Simulation summary

| crystal | case | method | remark | transition-state energy relative to the separated reactants [eV] | activation barrier from the adsorbed state [eV] | change in transition-state energy due to the inhibitor (inhibited − uninhibited, most favorable site on each) [eV] |
|---|---|---|---|---|---|---|
| hydroxylated monoclinic HfO2(-111), with 2.3 terminal OH and 2.3 bridging OH per nm² | reaction Ru(tmm)(CO)3 → Ru(tmm)(CO)2* + CO (Ru(tmm)(CO)3 = tricarbonyl(trimethylenemethane)ruthenium) at a full inhibitor layer of (dimethylamino)trimethylsilane (bound by SiMe3(NMe2) + H* → SiC3H9* + C2H7N; 3.1 per nm²), 1.31 nm² cell | HSE06-D3(BJ)//r2SCAN+rVV10 | not checked against measurements; from a constrained structure, not a true saddle | 4.35 | 4.82 | 3.74 |